SevenNet-0+D3(BJ) (machine-learned potential) run on C4H11NO2Te [Pmn21] (remark: doubtful: it relaxed to a cell whose proportions differ from the given one's by over 8%) finished: atomic volume = 9.2 Å3/atom
HSE run on Cs₂SnF₂Br₄ [C2/m] finished: atomic volume = 35.4 Å3/atom
HSE run on Nb₇Ru [Im3̄m] finished: atomic volume = 17.1 Å3/atom
GGA-PBEsol run on Sr₂PdGa₃ [Fmmm] finished: atomic volume = 24.4 Å3/atom
r²SCAN run on CdZnSe₂ [Pmc2₁] finished: atomic volume = 25.7 Å3/atom
GGA-PBEsol run on SnPdTe₃Se [P3m1] finished: atomic volume = 25.5 Å3/atom
GGA-PBEsol run on Au₆In₅Bi [R32], +4.5% [11̄00] uniaxial strain finished: atomic volume = 22.6 Å3/atom
r²SCAN run on Sc₃ZrAu₂ [P4/mmm] finished: atomic volume = 20.9 Å3/atom